Simulation summary

(1 0 0) Ca6ZnGa surface (space group I4/mmm), 13.1 Å thick film by HSE06 => workfunction 3.0 eV
(0 1 0) Y6PdCu5 surface (space group Cmmm), 21.8 Å thick film by HISS => workfunction 3.2 eV
LaRu2Si2N (space group I4/mmm), (100) surface, 6.1 Å film by PBEsol => workfunction 4.3 eV
CoAu2Zn5, (100)-oriented film, thickness ≈ 8 Å, indices referred to the ordered cell by HSE06 (remark: doubtful) => workfunction 4.3 eV
(1 0 0) MgLaRhSi2 surface (space group I-4m2), 6.2 Å thick film by r2SCAN => workfunction 3.7 eV
antimony phosphide (SbP) (space group P-1), atomically thin sheet, 2-layer-thick film by rVV10 (remark: doubtful) => workfunction 4.6 eV
ZrAgAl (space group P-6m2), (11-20) surface, 9.0 Å film by LDA => workfunction 4.2 eV
NbV3Te8 (space group R-3m), sheet, 2 layers by r2SCAN+rVV10 (remark: doubtful: the cells may differ in a second way, such as a distortion that only some of them made, so their differences needn't come from the stated change) => workfunction 5.0 eV